compound & system & functional & remark & result \\
\hline
Ta (110), bare & reaction HfCl4 → HfCl2* + Cl* + Cl* (in which further bonds part too), 1.23 nm² supercell & r²SCAN+rVV10 & - & Bader charge of the reacting Ta atom at the transition state 0.02 e; Bader charge of the reacting Hf atom at the transition state 1.29 e; Bader charge of the reacting Cl atom at the transition state -0.74 e \\
non-crystalline Ta2O5 with 4.7 surface OH groups per square nanometer & reaction HfCp(OMe)3 → Hf(C5H5)(OMe)2* + OMe* (HfCp(OMe)3 = (cyclopentadienyl)trimethoxohafnium), 1.27 nm² supercell & r²SCAN+rVV10 & crowded by its periodic images; one patch of a glass that a learned potential made; the saddle may be that of another motion; the slab has a lower form & Bader charge of the reacting Ta atom at the transition state 3.04 e; Bader charge of the reacting Hf atom at the transition state 2.54 e \\